With r2SCAN+U+rVV10, we obtain for In2TiF8 (space group C2/m) a principal EFG component V_zz at the In site of -26.0 ×10²¹ V/m², a quadrupole asymmetry parameter for indium of 0.50, an abs(C_Q) for In of 485 MHz, a maximum indium nuclear quadrupole resonance (NQR) frequency of 79.1 MHz, a principal EFG component V_zz at the Ti site of -5.28 ×10²¹ V/m² and a quadrupole asymmetry parameter for titanium of 0.10. With r2SCAN+rVV10, we obtain for C10H8Cu2N8 (space group P21/c) a principal EFG component V_zz at the Cu site of 6.01 ×10²¹ V/m², a quadrupole asymmetry parameter for copper of 0.99, an abs(C_Q) for Cu of 32.0 MHz and a maximum copper nuclear quadrupole resonance (NQR) frequency of 18.4 MHz. Calculations on VRh6Al (space group P4/mmm) with DFT (r2SCAN) yield a principal EFG component V_zz at the V site of -1.92 ×10²¹ V/m², a quadrupole asymmetry parameter for vanadium of 0.00, an abs(C_Q) for V of 2.42 MHz, a maximum vanadium nuclear quadrupole resonance (NQR) frequency of 0.518 MHz, a principal EFG component V_zz at the Al site of 0.27 ×10²¹ V/m² and a quadrupole asymmetry parameter for aluminum of 0.00. Calculations on CuH3IO6·H2O (space group P212121) with r2SCAN+rVV10 yield a principal EFG component V_zz at the Cu site of -18.0 ×10²¹ V/m², a quadrupole asymmetry parameter for copper of 0.79, an abs(C_Q) for Cu of 95.9 MHz, a maximum copper nuclear quadrupole resonance (NQR) frequency of 52.8 MHz, a principal EFG component V_zz at the I site of 10.4 ×10²¹ V/m² and a quadrupole asymmetry parameter for iodine of 0.79.